{"formula": "hydroxylated (-111) surface of monoclinic HfO2 with 2.3 terminal and 2.3 bridging OH groups per nm²", "case": "Si atom (bonded to 2 F, and to O and Hf of the surface) of intact adsorbed SiF2, θ = 0.76 nm⁻²", "xc": "PBEsol ΔSCF on r2SCAN+rVV10 geometries", "remark": "not checked against measurements", "core-level Si 2p3/2 binding-energy shift (relative to Si bonded to 2 F in gaseous SiF2) [eV]": -3.16}